Calculated properties

Crystal  Space group  Case  Functional  Remark  Result
PbSiGe2  P-4m2  -1% biaxial strain in the (001) plane  LDA  -  calculated band gap 0.00 eV
ScInGa2O6  R3  +2% uniaxial strain along [1-100]  PBEsol  -  mean transverse strain -0.677 %
orthorhombic CdHg4S5  Imm2, #44  -  r²SCAN  -  formation energy -0.31 eV per atom
trigonal Al4TeSe2S  P3m1, #156  lattice parameters set to Ga4TeSe2S values  PBE0@PBE  -  calculated smallest direct gap 2.836 eV
antiperovskite Mn3AlC  Pm-3m  on the lattice of Mn3ZnC  PBE  doubtful  density of states within about 0.2 eV of the Fermi level 0.912 states/eV per atom
rhombohedral AgHP2O6  R32, #155  -  LAK  doubtful  density of states within about 0.2 eV of the Fermi level 0.084 states/eV per atom
MgZn4CdSe6  C2  -  PBE0@PBE  -  calculated smallest direct gap 3.027 eV
rhombohedral Co2PtNi2  R3m, #160  -  EAM (force field)  -  shear modulus (Hill average) 60.59 GPa; Young's modulus (Hill average) 163.3 GPa; elastic constant C11 278.6 GPa; elastic constant C12 140.5 GPa; elastic constant C13 119.5 GPa; elastic constant C33 295.0 GPa